At the DFT-PBEsol level, CuNi₄Sc [F4̄3m] (at 2 gigapascals) shows a cell volume per atom of 12 Å^3/atom.
According to SOGGA, Ru₄WSc₃ [P4/mmm] has a N(E) within ~0.2 eV of EF of 0.452 states/eV per atom.
At the DFT-r2SCAN level, ordered Si₂.₅Ge₁.₅C [Cm] shows a unit cell dimension a of 11.95 Å, a unit cell dimension b of 3.541 Å, a lattice parameter c of 8.741 Å, a volumetric mass density of 3.951 g/cc, a mean distance to the closest neighbouring atom of 2.051 Å and a β angle of the conventional unit cell of 119.6 deg.
At the rev-vdW-DF2 level, Al₃Cu₃NbTa [P4mm] (-3% (001) biaxial strain) shows a N(E) within ~0.2 eV of EF of 0.509 states/eV per atom.
At the DFT-HSE06 level, Zn₂Ru₂LaC [P4/mmm] shows a softest optical mode frequency at q = 0 (negative if unstable) of 111.1 cm^-1.
At the DFT-r2SCAN level, Sr₂HFCl₂ [P4̄m2] (remark: without LO-TO splitting) shows a highest-frequency Γ mode without LO–TO splitting of 916 cm^-1.
According to DFT-HSE06, Ga₂CuLiS₄ [I4̄] has a Γ-point frequency of the computational cell's topmost phonon branch of 393.6 cm^-1.
At the GFN1-xTB (tight binding) level, boron nitride [Fmm2] (shear strain of +3.6% between the [001] and [010] directions) shows a ΔE vs. the undeformed cell of 0.003 meV atom⁻¹ and a shear stress τ of -0.006 GPa.